crystal, space group, system, functional, remark, result
Bi3Al5O12, Ia-3d, interstitial Bi, r²SCAN with HSE06 band edges, -, no. of unpaired electrons for defect charge +4 1; no. of unpaired electrons for defect charge +3 0.00; no. of unpaired electrons for defect charge +1 0.00; no. of unpaired electrons for defect charge -1 0.00; no. of unpaired electrons for defect charge -3 0.00
B2O5Pb2, P1, "Pb-site Ni, 1a site at (0.75, 0.49, 0.17)", r²SCAN with HSE06 band edges, -, (+/0) level relative to the valence band maximum 0.63 eV; donor ionization energy (+/0) 3.13 eV; acceptor ionization energy (0/-) 3.01 eV; (0/-) level's depth below the conduction band minimum 0.75 eV
NiSn3Sr, I4mm, dilute-limit Co incorporation, DFT (r2SCAN), it replaces Ni, dissolution enthalpy under solute-saturated conditions 0.24 eV; volume change -1.9 Å³ per solute atom
BaF6Ge, R-3m, Ba-site Pm, hybrid DFT (HSE06), 4f levels left out, (+/-) level relative to the valence band maximum 6.13 eV; (+/-) level's depth below the conduction band minimum 2.44 eV
BrGaI2Sn, Cmcm, -, r²SCAN+rVV10, -, atomic volume 35 Å3/atom
O5V2, Pnma, "vanadium-site Si, Wyckoff position 4c at (0.07, 0.25, 0.11)", DD-RSH-CAM, -, (3+/2+) level relative to the valence band maximum 0.01 eV; (3+/2+) level's depth below the conduction band minimum 4.92 eV; acceptor ionization energy (0/-) 3.23 eV; (0/-) level's depth below the conduction band minimum 1.70 eV
Ir3Ni4 (101) surface, I4/mmm, "Ni-terminated, with Ir, Ni, Ir, Ni and Ir beneath", DFT (r2SCAN), -, direction-averaged surface stress (tensile positive) 2.0 N/m
Al3MnSc3Si2, P-62m, "Al–Mn exchange defect, charge: 0", DFT (r2SCAN), -, energy cost of swapping two nearby atoms 0.97 eV
O9YZr4 (001) surface, P1, "YO-terminated, with O, Zr and 2 O beneath, from the bulk band edges", DFT (r2SCAN), -, conduction band minimum below the vacuum level 3.0 eV
Ni0.75Fe2.25Ge, Pm-3m, substitutionally disordered alloy, DFT (r2SCAN), -, heat of mixing 39.8 meV per atom; alloy interaction parameter 0.283 eV per shared site; net spin magnetic moment per atom 1.53 μ_B/atom; mass per unit volume 8.35 g/cm³; excess volume relative to Vegard's law 0.7 %
GeK4O4 (101) surface, P-1, "K-terminated, with K and 2 O beneath, from the bulk band edges", DFT (r2SCAN), -, E_vac − E_VBM 2.8 eV
ordered Mg0.25Zn0.75O, Pmn21, Mg-site Li, r²SCAN with HSE06 band edges, further charges may be stable, no. of unpaired electrons for defect charge 0 1; no. of unpaired electrons for defect charge -1 0.00
AuBa2Si, R3m, -, r²SCAN+rVV10, -, calculated single-layer band gap 0.00 eV
YFe2B2, I4/mmm, "neutral B vacancy, B-rich", DFT (r2SCAN), -, E_form 1.8 eV
marcasite-type NiSe2 (110) surface, Pnnm, "Se-terminated, with Se and 2 Ni beneath", DFT (r2SCAN), -, direction-averaged surface stress (tensile positive) 2.1 N/m
monoclinic Ga2O3, -, Ga-site Li complexed with an interstitial H atom, DFT (r2SCAN), the host may rearrange around Li_Ga–H_i(+2), (2+/+) level relative to the valence band maximum -0.51 eV